Crystal  System  Functional  Remark  Result
Ru(dmbd)(CO)2* on a-HfO2 (6.7 OH per nm²), formed via Ru(dmbd)(CO)3 → Ru(dmbd)(CO)2* + CO  H2 adsorbed, 1.19 nm² supercell  rev-vdW-DF2//r2SCAN+rVV10  not checked against measurements; one patch of a glass that a learned potential made; the precursor's own reaction is doubtful  energy change on adsorption of the intact molecule (negative if bound) -0.07 eV
chlorine substituting for oxygen in amorphous indium gallium oxide with In:Ga = 3:1  for E_F at the conduction band minimum and ½Cl2 and ½O2 reservoirs, at the oxygen site formerly bound to gallium at 1.84 and 1.98 Å and indium at 2.24 and 2.43 Å  HISS  a learned potential made the glass; not checked against measurements; one site in one model; includes a lasting rearrangement of the glass  formation energy of the defect in the +1 charge state 2.07 eV; formation energy of the defect in the -1 charge state 2.55 eV